First-principles data

At the r²SCAN level, ScHf$_2$Zr$_7$ (Immm) shows a colour CIELAB (L*) of 80, a colour CIELAB (a*) of 1, a colour CIELAB (b*) of 2 and a colour CIELAB (C*) of 2.
At the r²SCAN level, SrMgGaSn2 (I-4m2) shows a colour CIELAB (L*) of 79, a colour CIELAB (a*) of -2, a colour CIELAB (b*) of -1 and a colour CIELAB (C*) of 2.
According to r²SCAN, TaIrAl (I4mm) has a colour CIELAB (L*) of 75, a colour CIELAB (a*) of 2, a colour CIELAB (b*) of 2 and a colour CIELAB (C*) of 3.
At the r2SCAN+rVV10 level, BiSb$_2$As (R3m) shows a colour CIELAB (L*) of 81, a colour CIELAB (a*) of -2, a colour CIELAB (b*) of -5 and a colour CIELAB (C*) of 5.
At the r²SCAN level, HfCoRu2B (P4/mmm) shows a colour CIELAB (L*) of 75, a colour CIELAB (a*) of 0.00, a colour CIELAB (b*) of -4 and a colour CIELAB (C*) of 4.
At the r²SCAN level, PrRh3C (Pm-3m) shows a colour CIELAB (L*) of 78, a colour CIELAB (a*) of -6, a colour CIELAB (b*) of 3 and a colour CIELAB (C*) of 7.
According to r²SCAN, Zr$_2$Rh (Pnma) has a colour CIELAB (L*) of 75, a colour CIELAB (a*) of 1, a colour CIELAB (b*) of 3 and a colour CIELAB (C*) of 3.
According to r²SCAN, Ba$_5$AgIn$_4$ (P4/mmm) has a colour CIELAB (L*) of 82, a colour CIELAB (a*) of -3, a colour CIELAB (b*) of 3 and a colour CIELAB (C*) of 4.
According to r²SCAN, Sr5Si6 (Cmmm) has a colour CIELAB (L*) of 62, a colour CIELAB (a*) of 0.00, a colour CIELAB (b*) of -9 and a colour CIELAB (C*) of 9.
At the r²SCAN level, La$_4$IrPtAg$_2$ (P2/m) shows a colour CIELAB (L*) of 78, a colour CIELAB (a*) of 11, a colour CIELAB (b*) of 18 and a colour CIELAB (C*) of 21.
At the r²SCAN level, Hf$_4$AlC$_2$Bi (P-6m2) shows a colour CIELAB (L*) of 77, a colour CIELAB (a*) of -3, a colour CIELAB (b*) of 9 and a colour CIELAB (C*) of 10.
According to r²SCAN, BaN$_2$ (I4/mmm) has a colour CIELAB (L*) of 81, a colour CIELAB (a*) of -11, a colour CIELAB (b*) of 22 and a colour CIELAB (C*) of 25.